Computed values

With transition-state theory on rev-vdW-DF2//r2SCAN+rVV10 (no better than guessing on published processes), we obtain for the initial uptake of tricarbonyl(2,3-dimethylbutadiene)ruthenium after the inhibitor 3-hexyne (100 Pa; a full layer wherever it stays) on bare TiN(100) versus amorphous Si3N4 with 4.3 NH2 and 4.3 NH per nm² (precursor at 10 Pa) (remark: this method missed its lab check on sticking probabilities; first steps on ideal surfaces, not a film's selectivity; one patch of a glass that a learned potential made; the limits are for a further step that takes 1 s or no time; the slab has a lower form; this approach missed its lab check on selectivity; uptake on TiN(100) is rough) a lower limit of log10(uptake rate on TiN(100) / uptake rate on Si3N4) at 150 °C of 15.7, a lower limit of log10(uptake rate on TiN(100) / uptake rate on Si3N4) at 250 °C of 12.1, a lower limit of log10(uptake rate on TiN(100) / uptake rate on Si3N4) at 350 °C of -14.6, an upper limit of log10 of the uptake rate on TiN(100) over that on Si3N4 at 150 °C of 17.1, an upper limit of log10 of the uptake rate on TiN(100) over that on Si3N4 at 250 °C of 13.4 and an upper limit of log10 of the uptake rate on TiN(100) over that on Si3N4 at 350 °C of -8.8.